{"formula": "amorphous 49.4SiO₂–30.1CaO–11.4B₂O₃–9Al₂O₃ (mol%)", "xc": "r2SCAN+rVV10", "remark": "a learned potential made the glass", "optical dielectric constant": 2.46, "ε_s": 6.96}
{"formula": "amorphous As₃₄In₉Se₅₇", "xc": "r2SCAN+rVV10", "remark": "a learned potential made the glass", "optical dielectric constant": 8.49, "ε_s": 15.6}
{"formula": "amorphous Sb10Ge7Se83", "xc": "r2SCAN+rVV10", "remark": "a learned potential made the glass", "optical dielectric constant": 8.16, "ε_s": 13.0}
{"formula": "amorphous Si72Ca28 oxide", "xc": "r2SCAN+rVV10", "remark": "a learned potential made the glass", "optical dielectric constant": 2.47, "ε_s": 6.41}